Crystal; Space group; System; Functional; Result
BaPb(BO3)2; R-3; (10-14) surface; band alignment in G0W0 (on r2SCAN's bands); "ionisation energy by G0W0 at the most stable face 7.66 eV; electron affinity by G0W0 3.35 eV"
Li3TaTe4; P-43m; -; r2SCAN+rVV10; net moment 0.0 μB per atom